Computed values

1. alpha-V2O5 (Pmmn), Te substituting for V, 1 in 8: DFT-PBEsol substitution energy 6.08 eV
2. InSeO3F (No. 11), (010) surface, 10.2 Å thick film: DFT-r2SCAN surface energy 0.40 J/m²